{"compound": "clean NiAl(110)", "system": "surface Ni atom (bonded to 6 Al and 4 Ni, and to Si of the adsorbate; 0.1 Å below the adsorbate-free surface's top heavy atom) beside reacted SiCl4 (split into Cl3Si (on Al and Ni) and Cl (on Al and Ni)), adsorbed at a surface density of 1.08 × 10¹⁴ per cm²", "method": "PBEsol ΔSCF on r²SCAN+rVV10 geometries", "remark": "its lab check passed, but had no case like this; other products may be lower", "Ni 2p3/2 core-level binding energy (CLBE, Fermi-level reference, aligned to one measured peak) [eV]": 853.45, "Ni 2p3/2 BE shift from the substrate signal [eV]": 0.57}
{"compound": "clean NiSi(010) (Pnma setting, b the shortest axis)", "system": "surface Ni atom (bonded to 4 Si, and to C and Ni of the adsorbate; 0.3 Å above the adsorbate-free surface's top heavy atom) beside reacted Ni(CO)4 (split into C3NiO3 (on Ni and Si) and CO (on Ni)), adsorbed at a surface density of 0.89 × 10¹⁴ per cm²", "method": "r²SCAN ΔSCF on r²SCAN+rVV10 geometries", "remark": "its lab check passed, but had no case like this; the thin slab distorts; the surface is metastable, as it has a lower form; its calibration, in a metal, may not carry over; other products may be lower", "Ni 2p3/2 core-level binding energy (CLBE, Fermi-level reference, aligned to one measured peak) [eV]": 853.53}